- reaction SnCl2(AsH3)(g) + e⁻ → SnCl2(g) + AsH3⁺(g) + 2e⁻: CCSD(T)//ωB97X-D3(BJ) (remark: not checked against measurements) 0 K thermochemical threshold energy 10.00 eV
- amorphous HfO2 with 6.7 OH per nm², surface O atom (bonded to H and Hf, and to Zr of the adsorbate; donating an H bond to O; level with the adsorbate-free surface's top heavy atom) beside intact adsorbed Zr(NMe2)4, coverage 0.84 per nm²: HSE06 ΔSCF on r2SCAN+rVV10 geometries (remark: its lab check passed, but had no case like this; one small patch, and a learned potential made the glass; at best metastable, as a reacted form is lower; a bond of the surface opens) E_B(O 1s) (adsorbate-free surface E_vac = 0, calibrated to one experimental line) 535.40 eV, XPS chemical shift of O 1s from the substrate component 1.05 eV
- W [#229], migration of the F interstitial, exposed to HF and H2 at 1 bar each, extrapolated from infinite dilution, ignoring compound formation: r2SCAN + harmonic transition-state theory (remark: not checked against measurements) base-10 logarithm of the permeability in atoms per meter per second at 100 °C -63.6, base-10 logarithm of the permeability in atoms per meter per second at 400 °C -27.5, base-10 logarithm of the permeability in atoms per meter per second at 800 °C -10.6
- interstitial O2 in a-InGaZnO with In:Ga:Zn = 3:1:2, adjacent to a void, where the charge 0 state is a triplet O2 molecule with no metal bound to either O: DFT-r2SCAN (remark: a learned potential made the glass; not checked against measurements, and a related check on crystals missed; one site in one model) trap depth E_c − E_t (0/-) -0.08 eV
- SiCl2I2* on Si-terminated CoSi2(111): detailed balance with unit sticking on optB88-vdW//rev-vdW-DF2 (remark: the same calculation in rev-vdW-DF2 missed its lab check on binding energies) log10(k_d/s⁻¹) for desorption at 200 °C 10.5, log10(k_d/s⁻¹) for desorption at 300 °C 11.6, log10(k_d/s⁻¹) for desorption at 400 °C 12.3
- the aqueous equilibrium [Ru(OH)3(H2O)3]⁺ ⇌ [Ru(OH)4(H2O)2] + H⁺: r2SCAN-D4/SMD//B3LYP-D4 with no outer waters and a literature proton hydration energy (remark: the same calculation in ωB97M-V/SMD missed its lab check; the method's mean absolute error on like measurements is 4.0 log units) pKa value at 25 °C 1.3
- gaseous CH2=C=O, name: ketene: binary-encounter-Bethe (BEB) theory on Hartree-Fock orbitals with an ωB97M-V threshold peak value of the total electron ionisation cross-section Q_ion 5.21 Å²
- host-network oxygen near the interface of a-InGaZnO4 covered by a-HfO2, 0.9 Å into the amorphous InGaZnO4 from interface 2, total charge +1, reaction: O-H → H on another O, sought towards the channel's middle: r2SCAN + harmonic transition-state theory (remark: one path at one site in one model; only H's modes are counted; no tunnelling; not checked against measurements) hydrogen-to-deuterium isotope effect on the forward reaction rate at 125 °C 3.5, hydrogen-to-deuterium isotope effect on the forward reaction rate at 400 °C 2.3, reverse H/D kinetic isotope effect at 125 °C 3.5, reverse H/D kinetic isotope effect at 400 °C 2.2
- asymmetric (2 -3 5)/(-1 0 -1) boundary between MnP-type NiSi grains misoriented by 104° with carbon in interstitial boundary sites, MLFF-screened site, rank 47 out of 147 counting from the most stable, areal solute concentration 0.79 atoms/nm²: r2SCAN + Landauer transport (remark: this method missed its lab check on pure metals' clean boundaries; the solute changed the boundary's structure; may depend on the cell's size; may not be converged) additional specific resistance due to the solute 0.050 fΩ m², area-normalized resistance 1.99 fΩ m², mean probability of electron backscattering into the (2 -3 5) grain for incidence from that grain 52.6 %, mean probability of electron backscattering into the (-1 0 -1) grain for incidence from that grain 56.1 %, Landauer conductance divided by cross-sectional area 0.2738 ×10¹⁵ S/m²
- diamond cubic Si, C interstitial complexed with a substitutional Al dopant, charge 0, spin 1/2, about C2v symmetry, nucleus: Si with 3 Si at 2.33 to 2.34 Å and 1 Al at 2.35 Å, 3.51 Å from the atom with the most spin, mean of 2 alike: DD-PBE0 on HSE06 geometries (remark: the isotropic part lacks core polarization) ²⁹Si isotropic hyperfine coupling constant -37.6 MHz, ²⁹Si anisotropic hyperfine parameter b (with A∥ = a + 2b) -5.09 MHz
- amorphous InGaZnO4 of low density (4.75 g/cm³), Ga atom (bonded to 4 O; 2.95 Å from the defect) at an O vacancy holding two H (charge 0; as two H on metals; the missing O was bonded to 1 In, 1 Ga and 1 Zn; nearest metals Ga at 2.0 Å, Zn at 2.2 Å, In at 2.2 Å, Ga at 3.0 Å and Zn at 3.7 Å): DFT-r2SCAN (remark: not checked against measurements; a learned potential made the glass; with the core hole its sign may differ) initial-state ΔBE(Ga 1s) vs. the Ga mean in the defect-free film 0.23 eV, Ga 1s binding energy shift in the initial-state approximation, relative to the same atom without the defect 0.07 eV
- hafnon (HfSiO4), Si-site vacancy, charge 0, spin 1, about C1 symmetry, nucleus: Si with 4 O at 1.62 to 1.64 Å, 3.08 Å from the atom with the most spin: r2SCAN on HSE06 geometries (remark: a lower, rearranged state exists; the state is in doubt) integrated spin magnetization in the atom's Voronoi volume 0.000 electrons
- 2H-WSe2 [#194], W-site Zr, chemical potentials referenced to the elemental phases: DFT-HSE06 (remark: a lower state may be missing; a hybrid suits this metal reservoir poorly; not checked against measurements) formation energy E_f of the defect with charge 0 for a Fermi level at the top of the valence band -1.14 eV
- CH3CH2CH2C adsorbed on Al/Sc-terminated Al3Sc(111): rev-vdW-DF2 minimum bond length from adsorbed-species carbon to surface aluminum 1.96 Å, minimum bond length from adsorbed-species carbon to surface scandium 2.19 Å, minimum bond length from adsorbed-species hydrogen to surface scandium 2.14 Å, longest intra-adsorbate C-C bond length 1.54 Å, intramolecular C–H bond length of the adsorbed species 1.16 Å
- gas-phase dissociative ionization e⁻ + SiMe3Cl → SiMe3 + Cl⁺ + 2 e⁻: r2SCAN-D4//ωB97X-D3(BJ) (remark: not checked against measurements) 0 K thermochemical threshold energy 17.97 eV
- Rh [#225], Sc on Rh's site at the top of the slip by 1/6[11-2] on (111): DFT-r2SCAN Bader charge of Sc at the site nearest the fault plane 1.58 e, shortest interatomic distance from Sc at the site adjacent to the fault plane (closest site) 2.655 Å, net atomic charge of Sc from Bader analysis, far from the fault 1.57 e, Sc nearest-neighbour distance far from the fault plane 2.702 Å, relaxation volume Ω_rel in the bulk-like region distant from the fault 4.0 Å³
- TiO2:Ga,H (rutile, 2 Ga_Ti + 2 H_i in 8 f.u.), lowest-energy configuration found, relaxed to zero stress, space group P1, ideal rutile axes with a ≤ b, single domain at 0 K and constant strain: DFT-PBEsol (remark: the same calculation in r2SCAN+rVV10 missed its lab check; undoped rutile TiO2 comes out much too soft) lowest eigenvalue of ε(0) 47.8, second-largest principal static dielectric constant 56.4, largest principal component of the total (electronic + ionic) static dielectric tensor 101
- alpha-quartz SiO2 [#154], Si-site Sn, charge -1, spin 1/2, about C1 symmetry, nucleus: Sn with 4 O at 1.98 to 2.07 Å, part of the defect and with the most spin: DD-PBE0 on HSE06 geometries (remark: a lower, rearranged state exists; the isotropic part lacks core polarization) isotropic ¹¹⁹Sn hyperfine coupling constant A_iso -14802 MHz, anisotropic ¹¹⁹Sn hyperfine coupling constant b (A∥ = a + 2b) -199 MHz
- Mo(cyclo[CCHCHCHCH]) adsorbed on Si-terminated hexagonal MoSi2(10-11): rev-vdW-DF2 minimum bond length from adsorbed-species molybdenum to surface silicon 2.46 Å, nearest-neighbour distance from adsorbate Mo to surface Mo 2.86 Å, minimum bond length from adsorbed-species carbon to surface silicon 1.87 Å, longest Mo–C bond in the adsorbed species 2.37 Å, longest intra-adsorbate C-C bond length 1.46 Å
- BuOH adsorbed on bare RuO2(110), adsorbed as the whole molecule, 0.85 per square nanometre: vdW-DF2 min. d(O–Ru), adsorbate O to surface Ru 2.22 Å
- a-InGaZnO (In:Ga:Zn = 10:1:1), In atom (neighbours O at 2.01, 2.09, 2.09, 2.41 and 2.41 Å; nearest metal In at 3.14 Å; 2.48 Å from the defect) at an O vacancy (charge +2; the missing O was bonded to 2 In, 1 Ga and 1 Zn; nearest metals Zn at 1.9 Å, In at 2.3 Å, In at 2.5 Å, Ga at 2.5 Å and Ga at 3.6 Å): DFT-r2SCAN (remark: not checked against measurements; a learned potential made the glass; without the cell's charged background, about 0.2 eV higher per unit of positive charge; with the core hole its sign may differ) initial-state ΔBE(In 1s) vs. the In mean in the defect-free film 0.67 eV, In 1s binding energy shift in the initial-state approximation, relative to the same atom without the defect 0.85 eV
- gaseous RhCp(CO)(PEt3): PBE0-D3(BJ) shortest Rh–C bond distance between the central atom and a ligand 1.808 Å, longest Rh-C bond length, centre to ligand 2.301 Å, d(Rh-P), centre to ligand 2.225 Å, intrinsic atomic orbital partial charge on the central rhodium 0.35 e, q(Rh) of the central atom from Bader analysis 0.23 e
- bare TiN(100) slab, chlorotrimethylsilane adsorbed, 1.16 nm² surface unit cell: transition-state theory on r2SCAN+rVV10 (remark: not checked against measurements; its electronic state is in doubt) k_B T² d ln k_des/dT for molecular desorption at 250 °C 0.61 eV, base-10 logarithm of the Arrhenius A factor for non-dissociative desorption in s⁻¹ at 250 °C 16.2, log10 of the rate coefficient for molecular desorption in s⁻¹ at 150 °C 8.9, log10 of the rate coefficient for molecular desorption in s⁻¹ at 250 °C 10.3, log10 of the rate coefficient for molecular desorption in s⁻¹ at 350 °C 11.2, log10 of the rate coefficient for molecular desorption in s⁻¹ at 450 °C 11.9
- gaseous Mg(NMe2)(OH), name: (dimethylamido)(hydroxo)magnesium: B2GP-PLYP-D3(BJ)//ωB97X-D3(BJ) (remark: not checked against measurements) first vertical ionization energy 7.57 eV, AEA 0.38 eV, anion vertical detachment energy 1.00 eV
- ZrN [Fm-3m], free-standing 0.44 nm diameter [111] nanowire, 10 atoms per repeat, as Zr5N5: PBEsol on rescaled r2SCAN geometries largest local magnetic moment on any atom 0.16 μ_B, minimum local magnetic moment (negative if antiparallel to the largest) -0.02 μ_B, sum of local magnetic moments per 10-atom cell 0.50 μ_B
- 4H-SiC, C-site Se, hexagonal C site, spin moment 0 μB in charge state +2 and 1 μB in charge state +1: DFT-HSE06 (remark: from an extrapolated curve; such values missed their lab check) reorganisation energy λ for q = +1, starting at the q = +2 equilibrium geometry 0.39 eV, Huang–Rhys factor for lattice relaxation after the charge-state change +2 → +1, evaluated in charge state +1 8.8
- third transition state in the aqueous cleavage of the Si-N bond of Si(NH2)2F-NHSiH3 (a cluster model of silicon nitride) by water, no further explicit waters, etchant at 1 mol/L, associative path; at this point: Si-N breaks: B3LYP-D4/C-PCM distance between the central Si and the leaving N 2.454 Å, absolute value of the imaginary frequency 133 cm-1
- alpha-SnO [#129], Sn-site Cr: DD-RSH-CAM nearest-neighbor Cr-O distance (charge state 0) 2.00 Å, chromium displacement from the lattice site in the 0 charge state 0.73 Å
- pseudomorphic Cu on bare TiN(100): r2SCAN+rVV10 (remark: this method missed its lab check on wetting) differential formation energy per atom of monolayer 1, unstrained bulk metal reference (wetting if negative) 1.10 eV, energy per atom to add ML 2, referenced to strain-free bulk metal -0.25 eV, energy per atom to add ML 3, referenced to strain-free bulk metal 0.09 eV, excess surface energy of the monolayer-covered substrate over the bare substrate, bulk-metal reference 1.97 J/m², −E_ads per atom for the first monolayer, relative to free atoms (positive = bound) 3.04 eV
- β2(2×4) reconstruction of otherwise bare GaAs(001), reaction CH3* → CH3(g) (desorption of a radical) at a surface As atom, a neighbouring As bears nothing, the dimer is a top one, 2.55 nm² cell: rev-vdW-DF2//r2SCAN+rVV10 (remark: not checked against measurements) E_desorption 1.50 eV
- a-InGaZnO (In:Ga:Zn = 2:1:1), O atom (bonded to 4 In; 2.70 Å from the defect) at an O vacancy holding one H (charge +1; as H on metal; the missing O was bonded to 3 In and 1 Zn; nearest metals In at 1.9 Å, In at 2.5 Å, Zn at 2.6 Å, In at 2.7 Å and In at 3.3 Å): HSE06 on r2SCAN geometries (remark: such values missed their lab check; a learned potential made the glass; includes a lasting rearrangement of the glass) oxygen-17 quadrupolar coupling C_Q -1.98 MHz
- an extra O atom in amorphous Ti42Si8N50, in one cell, at the highest saddle of the easiest endless path, with nearby atoms Ti 1.88, Ti 2.02, Si 2.25 Å away, without zero-point energy: PBEsol on rescaled r2SCAN geometries (remark: not checked against measurements; for H in metallic glasses such barriers are mostly above the measured ones; a learned potential made the glass) permeation activation energy E_P per atom relative to O2 gas in its triplet state -1.91 eV, diffusivity activation energy (E_a) 2.65 eV